{"compound": "InGaPSb", "space_group": "P3m1, No. 156", "method": "LDA", "density of states N(E) averaged over approximately EF ± 0.2 eV [states/eV per atom]": 0.146}
{"compound": "ReIr5", "space_group": "Cmmm", "method": "r2SCAN", "density of states N(E) averaged over approximately EF ± 0.2 eV [states/eV per atom]": 0.740}
{"compound": "MgSnTe₂", "space_group": "R-3m, No. 166", "method": "LDA", "density of states N(E) averaged over approximately EF ± 0.2 eV [states/eV per atom]": 0.039}
{"compound": "dihafnium sulfide", "space_group": "P6₃/mmc, No. 194", "system": "+2.4% [11-20] uniaxial strain", "method": "AM05", "density of states N(E) averaged over approximately EF ± 0.2 eV [states/eV per atom]": 0.432, "energy relative to the unstrained structure [meV/atom]": 4.733, "uniaxial normal stress (compression negative) [GPa]": 3.548}